Computed values

- low-cristobalite BeF2, (001) slab, slab thickness = 8.3 Å: PBEsol IP 9.40 eV
- In3P2As (space group C2), (100) slab, slab thickness = 6.3 Å: HSEsol EA 4.31 eV
- PtV8, (101) thin film, ~11 Å thick ({310} of the parent cubic lattice), outermost V replaced by Nb: PBEsol average nearest-neighbor distance 2.517 Å, thickness between the outermost atoms 10.45 Å, distance from a substituent to the closest unsubstituted atom of the slab 2.480 Å
- SnPtS2Te2 (space group Imm2): HSE03 (remark: doubtful: the average over energy may be far from the value at the Fermi level itself, and can even change the other way) mean density of states in a window of roughly ±0.4 eV centred on E_F 0.091 states/eV per atom
- HfNi2Te3 (space group C2/m): OFR2 mean density of states in a window of roughly ±0.4 eV centred on E_F 0.818 states/eV per atom
- ZnAu2At4 (space group I-42m), (101) slab, slab thickness = 17.1 Å: TASK EA 3.61 eV
- Au5Ag2In6Sb2 (space group P1): r²SCAN lattice parameter a 4.543 Å, lattice parameter b 6.628 Å, unit cell dimension c 12.41 Å
- Fe4Pt3Ni (space group P4/mmm), (110) surface, 3.8 Å film: SOGGA (remark: doubtful: it includes the strain energy of another functional's geometry) surface energy per unit area 2.63 J/m2
- AuNb4SiC2 (space group P-6m2): r²SCAN lattice parameter a 3.220 Å, unit cell dimension c 12.92 Å, crystallographic density D_x 8.884 g/cc, average nearest-neighbor distance 2.337 Å, shortest interatomic distance d_min 2.176 Å
- Fe13Ge3 (space group Pm-3m): r²SCAN mean density of states in a window of roughly ±0.4 eV centred on E_F 0.643 states/eV per atom, spin polarisation near the Fermi level -43.53 %, maximum local spin moment 2.873 μB
- Ir3Ta2Mg2 (space group R-3m), platinum dopant on an iridium site (11-fold site), 1-in-12 replacement: r2SCAN+SOC mean density of states in a window of roughly ±0.4 eV centred on E_F 0.334 states/eV per atom
- WC-type RuB, (11-20) slab, slab thickness = 9.9 Å: WC mean density of states in a window of roughly ±0.2 eV centred on E_F 0.467 states/eV per atom
- W7FeB4 (space group C2/m), near configuration: PBEsol mean density of states in a window of roughly ±0.4 eV centred on E_F 0.551 states/eV per atom, spin polarisation near the Fermi level -12.32 %, net magnetic moment of the simulation cell (spin only) 2.827 μB, maximum local spin moment 1.457 μB, energy change ΔE on forming the pair from isolated defects 0.141 eV
- pyrite-type PdN2, tantalum dopant on a palladium site, 1-in-16 replacement: PBEsol theoretical energy separation between the highest filled and lowest empty states 0.000 eV
- RbAgCdSe2 (space group I-4m2): PET-MAD-S 1.6 (machine-learned potential) volume per atom 27.6 Å^3/atom
- ordered Si0.5Ge0.5 (space group R3), aluminum dopant on a germanium site (next to 2 Ge and 2 Si), 1-in-16 replacement: optB88-vdW (remark: doubtful: it includes the strain energy of another functional's geometry) substitutional energy -0.16 eV
- CoNi5 (space group P4/mmm), (101) surface, 11.9 Å film: BLYP work function φ 4.41 eV
- HfTl2Cl4I2 (space group C2/m): PET-OMat-S (machine-learned potential) B_0 9 GPa
- Sc3RuRh2Ga3 (space group P-62m), (10-10) surface, 6.3 Å film: HSE06 theoretical bandgap 0.00 eV
- Zn3HgCd4Se8 (space group P3m1), arsenic dopant on a selenium site (site 4 of 8), 1-in-24 replacement: r²SCAN (remark: doubtful: the moment doesn't fit the electron count, so bands are partly filled on this k-mesh) net magnetic moment of the simulation cell (spin only) 0.540 μB, maximum local spin moment 0.113 μB
- wolframite-type MoMgO4 (space group P2/c): PBEsol formation energy -2.39 eV per atom; vs observed: MoMgO4 (C2/m): formation enthalpy -1401.2 kJ/mol (298 K)
- gurimite (V2Ba3O8), arsenic dopant on an oxygen site (5-fold site), 1-in-16 replacement: HSE06 lattice parameter a 6.130 Å, unit cell dimension c 21.37 Å, mean dopant–nearest-neighbour distance 2.331 Å, relative change in mean atomic volume 8.874 %
- TaSiTe (space group P4/nmm), neutral Si-on-Te antisite, 24-atom cell: SG4 mean density of states in a window of roughly ±0.4 eV centred on E_F 0.453 states/eV per atom
- Ti5Pt5Ge2Si3 (space group Imm2), neutral Ge-on-Si antisite (site 2 of 2), 30-atom cell: CAM-B3LYP theoretical widest gap in the density of states around E_F 4.281 eV, theoretical energy separation between the highest filled and lowest empty states 4.281 eV
- YSrO4 (space group C2/m): M11-L mean density of states in a window of roughly ±0.4 eV centred on E_F 0.755 states/eV per atom
- FeCd4OTe4 (space group I-4): SevenNet-l3i5 (machine-learned potential) C44 15.12 GPa, ω_max(Γ) of the simulation cell 319.3 1/cm, Poisson's ratio ν_H in the Hill approximation 0.367, longitudinal sound velocity v_l (polycrystalline) 2.918 km/s, polycrystalline transverse sound velocity 1.339 km/s, Debye characteristic temperature from elastic data 144.5 K
- AgPt2Mg6 (space group P-3m1), (10-11) slab, slab thickness = 7.2 Å: PBEsol work function φ 3.51 eV
- Ta2SrO6, (010) thin film, thickness ≈ 8 Å, indices referred to the ordered cell, Sb substituted for the outermost Ta: PBEsol IP 6.63 eV
- Ag3Te2 (space group P-421m): LDA (remark: doubtful: it includes the strain energy of another functional's geometry) formation energy 0.01 eV per atom
- Sc8P3S4 (space group C2/m), neutral vacant scandium site (next to 3 P and 3 S), 30-atom supercell: PBEsol mean density of states in a window of roughly ±0.4 eV centred on E_F 0.380 states/eV per atom
- alpha-Sn: SCAN mean density of states in a window of roughly ±0.4 eV centred on E_F 0.093 states/eV per atom
- SnPdY (space group P31m), neutral tin-on-palladium antisite defect (next to 3 Sn and 6 Y), 27-atom supercell: r2SCAN+SOC mean density of states in a window of roughly ±0.4 eV centred on E_F 0.377 states/eV per atom